Calculated properties

| compound | space group | case | theory | computed energy gap [eV] |
|---|---|---|---|---|
| PdAuSb2 | P-3m1 | (10-10) facet, 14.7 Å film | MS-B86bl | 0.00 |
| Hf2Ta3 | C2/m | (001) facet, 14.5 Å film | DFT-HSE06 | 0.00 |